- Heusler LiAg2Sn, (110) facet, film thickness 9.3 Å: PET-OMAD-S (machine-learned potential) γ_surf 0.66 J/m^2
- ordered Ga0.5Al0.5N (P3m1): hybrid DFT (HSE06) calculated direct gap Eg,dir 4.221 eV